Calculated properties

HSE06 gives the vacancy-hydrogen pair (v_Si–H_i) in zinc-blende SiGe (an ordered alloy, charge -1, spin 1, about C3v symmetry, nucleus: Si with 4 Ge at 2.40 Å, 2.4 Å from the atom with the most spin, mean of 3 alike) (remark: the isotropic part lacks core polarization) an isotropic ²⁹Si hyperfine coupling a of -0.96 MHz and an axial ²⁹Si hyperfine coupling b (A∥ = a + 2b) of -1.04 MHz.
DD-PBE0 on HSE06 geometries gives an interstitial boron atom (B_i) in Si-I (charge 0, spin 1/2, about Cs symmetry, nucleus: Si with 1 B at 2.02 Å and 3 Si at 2.35 to 2.38 Å, 2.02 Å from the atom with the most spin) (remark: this charge is never the stable one; the isotropic part lacks core polarization) an isotropic ²⁹Si hyperfine coupling a of -23.5 MHz and an axial ²⁹Si hyperfine coupling b (A∥ = a + 2b) of -0.71 MHz.